compound, case, theory, arsenic-75 quadrupolar coupling constant CQ [MHz], local spin population from Voronoi analysis [electrons]
As1 Ga1, "complex formed by a B dopant on a Ga site and an As-on-Ga antisite defect, charge +1, spin 1/2, about Cs symmetry, nucleus: As with 4 As at 2.49 to 2.65 Å, part of the defect, 2.65 Å from the atom with the most spin", PBEsol on HSE06 geometries, -13.3, 0.090